Calculated properties

[rVV10] C7H4Br2S (P21/m): bulk modulus K = 15 GPa
[PET-MAD-S 1.6 (machine-learned potential)] K₂NaZnF₆ (I4/m, #87) (remark: doubtful): bulk modulus K = 49 GPa
[PET-MAD-S 1.6 (machine-learned potential)] In₅N₂PAs₂ (Imm2, #44): bulk modulus K = 76 GPa
[PET-OMAD-S (machine-learned potential)] Pb3Si3N8 (P-6), on the lattice of Ge3Si3N8: bulk modulus K = 235 GPa
[r²SCAN] TiPtSi (P6₃mc, #186): bulk modulus K = 175 GPa
[SevenNet-0+D3(BJ) (machine-learned potential)] CH₄N₂S (thiourea) (P4/nmm, #129): bulk modulus K = 24 GPa
[PET-OMat-S (machine-learned potential)] Ca₂CoO₃ (Immm, #71): bulk modulus K = 115 GPa
[r²SCAN] CaZnAs (C2/m, #12): bulk modulus K = 56 GPa
[EAM (force field)] Co₃Ni₈ (C2/m, #12): bulk modulus K = 180 GPa
[PET-OMat-S (machine-learned potential)] YbCu₂ (Fd-3m, #227): bulk modulus K = 96 GPa
[PET-OMat-S (machine-learned potential)] CaIrP (Pmc2₁, #26): bulk modulus K = 96 GPa
[PET-OMAD-S (machine-learned potential)] BeAg2SiS4 (C2), C2 order: bulk modulus K = 63 GPa